DFT results

The neutral V$_\text{N}$ defect (next to 4 Al) in AlGaNP (#156) (under -1% of biaxial strain in the (0001) plane (on the ordered crystal's own axes), 32-atom cell) was studied in RPBE (remark: doubtful), where its total magnetization of the cell equals 0.262 μ_B and its maximum spin magnetic moment on a single atom equals 0.016 μ_B.
Within GGA-PBE, a neutral Ga vacancy in CuAu-ordered AlGaAs2 (P-4m2) (32-atom cell) (remark: doubtful: the moment doesn't fit the electron count, so bands are partly filled on this k-mesh) is found to have a total magnetization of the cell of 1.884 μ_B and a maximum spin magnetic moment on a single atom of 0.147 μ_B.
Within SCAN, a neutral Cr-on-Mn antisite in MnCr2S4 (Fd-3m) (28-atom cell) is found to have a total magnetization of the cell of 4.999 μ_B and a maximum spin magnetic moment on a single atom of 4.163 μ_B.
Within GGA-PBEsol, O substituting for F (site 4 of 4) in GaAl2F9 (Cmmm) (1 in 18) is found to have a total magnetization of the cell of 1 μ_B and a maximum spin magnetic moment on a single atom of 0.718 μ_B.
Within LDA, the neutral V$_\text{In}$ defect (next to 4 As) in AlInAsSb (#156) (36-atom cell) (remark: doubtful: the moment doesn't fit the electron count, so bands are partly filled on this k-mesh) is found to have a total magnetization of the cell of 0.745 μ_B and a maximum spin magnetic moment on a single atom of 0.317 μ_B.
AlSn7Te8 (I4/mmm) (far pair) was studied in GGA-PBEsol (remark: doubtful), where its total magnetization of the cell equals 0.243 μ_B, its maximum spin magnetic moment on a single atom equals 0.052 μ_B and its pair interaction energy (negative = attractive) equals 0.270 eV.
The neutral V$_\text{In}$ defect in In$_2$GaAlO$_6$ (indium gallium aluminum oxide) (#187) (30-atom cell) was studied in GGA-PBEsol, where its total magnetization of the cell equals 3 μ_B and its maximum spin magnetic moment on a single atom equals 0.299 μ_B.
Within GGA-PBE, the N$_\text{O}$ defect (site 4 of 4) in Bi$_2$TiWO$_8$ (bismuth titanium tungsten oxide) (#5) (12.5% N) is found to have a total magnetization of the cell of 1 μ_B.
A neutral Au interstitial in RbLaAu4O8 (I-4) (28-atom cell) was studied in PBE+D3 (remark: doubtful: the moment doesn't fit the electron count, so bands are partly filled on this k-mesh), where its total magnetization of the cell equals 0.778 μ_B and its maximum spin magnetic moment on a single atom equals 0.111 μ_B.
Within GGA-PBEsol, P substituting for S (site 2 of 2) in Li2In2SeS3 (C2) (16.7% P) is found to have a total magnetization of the cell of 1 μ_B and a maximum spin magnetic moment on a single atom of 0.396 μ_B.
The neutral V$_\text{Cd}$ defect in CdZnO$_2$ (cadmium zinc oxide) (#156) (36-atom cell) was studied in GGA-PBEsol (remark: doubtful: the moment doesn't fit the electron count, so bands are partly filled on this k-mesh), where its total magnetization of the cell equals 1.777 μ_B and its maximum spin magnetic moment on a single atom equals 0.243 μ_B.
Within BLYP, a neutral Ta vacancy in KTaO3 (Pm-3m) (35-atom cell) is found to have a total magnetization of the cell of 5 μ_B and a maximum spin magnetic moment on a single atom of 0.506 μ_B.
Within LDA, the In$_\text{Pb}$ defect in PbTiO$_3$ (lead titanium oxide) (#6) (1 in 6) (remark: doubtful) is found to have a total magnetization of the cell of 0.999 μ_B.
Within revPBE, the Al$_\text{Ge}$ defect in HfGeO$_4$ (#88) (1 in 4) is found to have a total magnetization of the cell of 1 μ_B and a maximum spin magnetic moment on a single atom of 0.126 μ_B.
A neutral Bi vacancy (site 2 of 2) in ScBi2FeO6 (R3) (30-atom cell) was studied in WC (remark: not the ground state; doubtful: the cell may not be fully relaxed), where its total magnetization of the cell equals 10 μ_B and its maximum spin magnetic moment on a single atom equals 3.942 μ_B.
Within SCAN, the neutral V$_\text{Sb}$ defect in Al$_3$As$_2$Sb (#44) (30-atom cell) is found to have a total magnetization of the cell of 1 μ_B and a maximum spin magnetic moment on a single atom of 0.060 μ_B.